r2SCAN predicts that NbTiN2(0 0 1) (I41/amd) (4.3 Å film) has a nearest-neighbor distance averaged over all atoms of 2.134 Å, a film thickness t from the outermost nuclear positions of 2.414 Å and a shortest interatomic distance d_min of 2.119 Å.

PBEsol gives the (010) surface of ZnGeN2 (P21/c) (9.6 Å film) a nearest-neighbor distance averaged over all atoms of 1.861 Å, a film thickness t from the outermost nuclear positions of 8.092 Å and a shortest interatomic distance d_min of 1.744 Å.

PBE+D3(BJ) gives a sheet of BiSbSeTe2 (R3m) (1 layer) a nearest-neighbor distance averaged over all atoms of 3.009 Å, a geometric thickness (center to center of the outermost atoms) of 7.175 Å and a lattice parameter along the a axis of 4.219 Å.

PBEsol predicts that NiCoB(0 1 0) (Ima2) (7.4 Å film) has a nearest-neighbor distance averaged over all atoms of 1.991 Å, a film thickness t from the outermost nuclear positions of 6.390 Å and a shortest interatomic distance d_min of 1.913 Å.

PBEsol gives Mo2TaSbN2(1 1 0) (P4mm) (4.4 Å film) a nearest-neighbor distance averaged over all atoms of 2.044 Å, a film thickness t from the outermost nuclear positions of 4.717 Å and a shortest interatomic distance d_min of 1.830 Å.

PBEsol predicts that Al2GaP3(11-20) (P3m1) (7.7 Å film) has a nearest-neighbor distance averaged over all atoms of 2.333 Å, a film thickness t from the outermost nuclear positions of 6.222 Å and a shortest interatomic distance d_min of 2.319 Å.

PBE gives the (110) surface of ScInN2 (P4/mmm) (4.6 Å film) a nearest-neighbor distance averaged over all atoms of 2.200 Å, a film thickness t from the outermost nuclear positions of 2.402 Å and a shortest interatomic distance d_min of 2.100 Å.

PBEsol predicts that Sn2CGe(10-10) (P63mc) (10.1 Å film) has a nearest-neighbor distance averaged over all atoms of 2.308 Å, a film thickness t from the outermost nuclear positions of 10.28 Å and a shortest interatomic distance d_min of 2.112 Å.

PBEsol gives ordered NiGe0.5Si0.5(0 1 0) (Pmn21) (10.5 Å film) a nearest-neighbor distance averaged over all atoms of 2.305 Å, a film thickness t from the outermost nuclear positions of 9.653 Å and a shortest interatomic distance d_min of 2.247 Å.

r2SCAN predicts that niobium phosphide(1 1 0) (I41md) (5.9 Å film) has a nearest-neighbor distance averaged over all atoms of 2.459 Å, a film thickness t from the outermost nuclear positions of 4.830 Å and a shortest interatomic distance d_min of 2.369 Å.

rev-vdW-DF2 gives a two-dimensional structure of GeBiSbTe4 (R3m) (2 layers) a nearest-neighbor distance averaged over all atoms of 3.006 Å, a geometric thickness (center to center of the outermost atoms) of 25.12 Å and a mean interlayer spacing ⟨d⟩ of 13.89 Å.

PBEsol gives a (010)-oriented slab of Pt3Sc2Si2 (about 13 Å thick, with La for the outermost Sc) a nearest-neighbor distance averaged over all atoms of 2.529 Å, a geometric thickness (center to center of the outermost atoms) of 12.16 Å and a nearest-neighbour distance from a substitution site to the rest of the slab of 2.904 Å.

LDA gives the (110) surface of FeCoPtNi (P4mm) (7.3 Å film) a nearest-neighbor distance averaged over all atoms of 2.383 Å, a film thickness t from the outermost nuclear positions of 5.629 Å and a shortest interatomic distance d_min of 2.271 Å.

PBE+D3(BJ) predicts that a two-dimensional structure of vanadium disulfide (P-3m1) (1 layer) has a nearest-neighbor distance averaged over all atoms of 2.338 Å, a geometric thickness (center to center of the outermost atoms) of 2.954 Å and a lattice parameter along the a axis of 3.139 Å.

PBE predicts that PtCo2Fe3(1 1 0) (P4/mmm) (7.8 Å film) has a nearest-neighbor distance averaged over all atoms of 2.452 Å, a film thickness t from the outermost nuclear positions of 6.036 Å and a shortest interatomic distance d_min of 2.377 Å.

PBEsol gives ordered Zr0.5Ti0.5O2(1 1 0) (C2/m) (7.3 Å film) a nearest-neighbor distance averaged over all atoms of 1.888 Å, a film thickness t from the outermost nuclear positions of 5.994 Å and a shortest interatomic distance d_min of 1.788 Å.

PBEsol gives Be4CdSe5(1 0 0) (I-4m2) (3.7 Å film) a nearest-neighbor distance averaged over all atoms of 2.172 Å, a film thickness t from the outermost nuclear positions of 3.422 Å and a shortest interatomic distance d_min of 2.114 Å.

PBE predicts that W4Ti(1 0 0) (C2/m) (19.4 Å film) has a nearest-neighbor distance averaged over all atoms of 2.671 Å, a film thickness t from the outermost nuclear positions of 17.74 Å and a shortest interatomic distance d_min of 2.541 Å.

LDA predicts that the (001) surface of rutile TiO2 (P42/mnm) (14.6 Å film) has a nearest-neighbor distance averaged over all atoms of 1.812 Å, a film thickness t from the outermost nuclear positions of 13.32 Å and a shortest interatomic distance d_min of 1.762 Å.

PBEsol predicts that SnHfO4(0 1 0) (Cmmm) (10.2 Å film) has a nearest-neighbor distance averaged over all atoms of 2.022 Å, a film thickness t from the outermost nuclear positions of 9.512 Å and a shortest interatomic distance d_min of 1.980 Å.

PBE gives tantalum monosulfide(11-20) (P-6m2) (6.5 Å film) a nearest-neighbor distance averaged over all atoms of 2.462 Å, a film thickness t from the outermost nuclear positions of 5.276 Å and a shortest interatomic distance d_min of 2.409 Å.

LDA predicts that aluminum nitride(10-10) (16.1 Å film) has a nearest-neighbor distance averaged over all atoms of 1.846 Å, a film thickness t from the outermost nuclear positions of 14.19 Å and a shortest interatomic distance d_min of 1.760 Å.

PBE gives ordered In0.8Al0.2As(0 1 0) (Cm) (6.5 Å film) a nearest-neighbor distance averaged over all atoms of 2.590 Å, a film thickness t from the outermost nuclear positions of 4.896 Å and a shortest interatomic distance d_min of 2.457 Å.

PBEsol predicts that a two-dimensional structure of ordered TaSe1.25S0.75 has a nearest-neighbor distance averaged over all atoms of 2.504 Å, a geometric thickness (center to center of the outermost atoms) of 3.475 Å, a lattice parameter along the a axis of 6.763 Å, a b-axis length of 11.69 Å, an average distance from S to its 3 nearest neighbors of 2.445 Å and an average distance from Se to its 3 nearest neighbors of 2.597 Å.